Within GGA-PBEsol, Ba2Ga4SeS3Te4 [Pm] (remark: doubtful) is found to have a mean electronic dielectric constant ε<sub>∞</sub> of 7.221 and a directionally averaged long-wavelength refractive index of 2.687.
KAl2NbO6 [C2/m] was studied in r2SCAN+D3(BJ), where its mean electronic dielectric constant ε<sub>∞</sub> equals 3.526 and its directionally averaged long-wavelength refractive index equals 1.878.
orthorhombic In<sub>4</sub>S<sub>4</sub>SeTe [Imm2, no. 44] was studied in r2SCAN+D3(BJ), where its mean electronic dielectric constant ε<sub>∞</sub> equals 4.966 and its directionally averaged long-wavelength refractive index equals 2.228.
Cd2SeTe [P-4m2] was studied in r2SCAN+D3(BJ)-ATM (remark: doubtful), where its mean electronic dielectric constant ε<sub>∞</sub> equals 7.129 and its directionally averaged long-wavelength refractive index equals 2.670.
cubic Cd<sub>4</sub>In<sub>6</sub>O<sub>12</sub>Te [I-43m, no. 217] was studied in r2SCAN+D3(BJ)-ATM, where its mean electronic dielectric constant ε<sub>∞</sub> equals 4.241, its directionally averaged long-wavelength refractive index equals 2.059 and its birefringence n<sub>∥</sub> − n<sub>⊥</sub> relative to the optic axis equals 0.000.
Within GGA-PBEsol, hexagonal AsLiSr [P-6m2, no. 187] (remark: doubtful) is found to have a mean electronic dielectric constant ε<sub>∞</sub> of 9.736, a κ<sub>l</sub>,avg (300 K) of 4.404 W/(m K), a lattice contribution to the thermal conductivity normal to the c axis at 300 K of 4.212 W/(m K), a c-axis lattice thermal conductivity at 300 K of 4.789 W/(m K), a direction-averaged lattice contribution to the thermal conductivity at 300 K with every element isotopically pure of 4.441 W/(m K) and a directionally averaged long-wavelength refractive index of 3.120.
Within DFT-LDA, monoclinic BeMg<sub>3</sub>SeTe<sub>3</sub> [Cm, no. 8] is found to have a mean electronic dielectric constant ε<sub>∞</sub> of 5.973 and a directionally averaged long-wavelength refractive index of 2.444.
monoclinic BiCs<sub>2</sub>Li<sub>2</sub>Rb<sub>2</sub>Sb [Pm, no. 6] was studied in r2SCAN meta-GGA (remark: doubtful), where its mean electronic dielectric constant ε<sub>∞</sub> equals 5.868 and its directionally averaged long-wavelength refractive index equals 2.422.
Within r2SCAN meta-GGA, triclinic AuI<sub>7</sub>Sn<sub>2</sub> [P-1, no. 2] (remark: doubtful) is found to have a mean electronic dielectric constant ε<sub>∞</sub> of 7.613 and a directionally averaged long-wavelength refractive index of 2.759.
tetragonal Cl<sub>2</sub>I<sub>2</sub>MgRb<sub>2</sub> [I4/mmm, no. 139] was studied in GGA-PBEsol, where its mean electronic dielectric constant ε<sub>∞</sub> equals 2.893, its directionally averaged long-wavelength refractive index equals 1.701 and its birefringence n<sub>∥</sub> − n<sub>⊥</sub> relative to the optic axis equals -0.121.
rhombohedral strontium fluorotitanate [R-3m, no. 166] was studied in DFT-LDA, where its mean electronic dielectric constant ε<sub>∞</sub> equals 2.696, its directionally averaged long-wavelength refractive index equals 1.642 and its birefringence n<sub>∥</sub> − n<sub>⊥</sub> relative to the optic axis equals 0.046.
monoclinic AlGaInSb<sub>4</sub>Y [Pm, no. 6] was studied in r2SCAN meta-GGA (remark: doubtful), where its mean electronic dielectric constant ε<sub>∞</sub> equals 12.11 and its directionally averaged long-wavelength refractive index equals 3.480.
9R-zinc(II) sulfide [R3m, no. 160] was studied in r2SCAN+D3(BJ)-ATM, where its mean electronic dielectric constant ε<sub>∞</sub> equals 5.400, its directionally averaged long-wavelength refractive index equals 2.324 and its birefringence n<sub>∥</sub> − n<sub>⊥</sub> relative to the optic axis equals 0.015. When ZnS (phase not stated) is measured, the refractive index is 2.4 (Ag-activated). When ZnS (wurtzite, P63mc) is measured, the size of the birefringence is 0.004 (single crystal, at 1400 nm). When ZnS (zincblende, F-43m) is measured, the electronic permittivity is 5.
Within GGA-PBEsol, orthorhombic FIOSn<sub>2</sub> [Cmme, no. 67] is found to have a mean electronic dielectric constant ε<sub>∞</sub> of 7.455 and a directionally averaged long-wavelength refractive index of 2.731.
Within r2SCAN meta-GGA, La4O2Te3S [Cm] (remark: doubtful) is found to have a mean electronic dielectric constant ε<sub>∞</sub> of 7.325 and a directionally averaged long-wavelength refractive index of 2.706.
cubic GeO<sub>8</sub>SiZn<sub>4</sub> [F-43m, no. 216] was studied in r2SCAN+D3(BJ), where its mean electronic dielectric constant ε<sub>∞</sub> equals 3.872, its directionally averaged long-wavelength refractive index equals 1.968 and its birefringence n<sub>∥</sub> − n<sub>⊥</sub> relative to the optic axis equals 0.000.
monoclinic Ag<sub>2</sub>Bi<sub>2</sub>KNa<sub>2</sub>Rb [Pm, no. 6] was studied in r2SCAN meta-GGA (remark: doubtful), where its mean electronic dielectric constant ε<sub>∞</sub> equals 9.067 and its directionally averaged long-wavelength refractive index equals 3.011.
Within GGA-PBEsol, chalcopyrite cadmium silicon diphosphide (remark: doubtful) is found to have a mean electronic dielectric constant ε<sub>∞</sub> of 11.08 and a directionally averaged long-wavelength refractive index of 3.328. As measured, it has a refractive index of 3.379 (at 632.8 nm, along c, 300 K).
Within GGA-PBEsol, Li2PbS3 [Imm2] (on the lattice of Li2SnS3) (remark: doubtful) is found to have a mean electronic dielectric constant ε<sub>∞</sub> of 6.390 and a directionally averaged long-wavelength refractive index of 2.528.
Within r2SCAN meta-GGA, Rb4K2OTe2 [I4/mmm] is found to have a mean electronic dielectric constant ε<sub>∞</sub> of 3.839 and a directionally averaged long-wavelength refractive index of 1.959.
Within GGA-PBEsol, triclinic AlGaSe<sub>3</sub>TeZn [P1, no. 1] is found to have a mean electronic dielectric constant ε<sub>∞</sub> of 7.922 and a directionally averaged long-wavelength refractive index of 2.815.
Within AK13, rhombohedral Ba<sub>3</sub>OSe<sub>4</sub>Si [R3m, no. 160] is found to have a mean electronic dielectric constant ε<sub>∞</sub> of 4.240, a directionally averaged long-wavelength refractive index of 2.059 and a birefringence n<sub>∥</sub> − n<sub>⊥</sub> relative to the optic axis of -0.218.
rhombohedral BaBr<sub>3</sub>H<sub>3</sub>O<sub>3</sub>Sr<sub>2</sub> [R3, no. 146] was studied in r2SCAN+D4, where its mean electronic dielectric constant ε<sub>∞</sub> equals 3.013, its directionally averaged long-wavelength refractive index equals 1.736 and its birefringence n<sub>∥</sub> − n<sub>⊥</sub> relative to the optic axis equals -0.040.
monoclinic CdGeNa<sub>2</sub>SSe<sub>3</sub> [Cm, no. 8] was studied in r2SCAN meta-GGA, where its mean electronic dielectric constant ε<sub>∞</sub> equals 5.596 and its directionally averaged long-wavelength refractive index equals 2.366.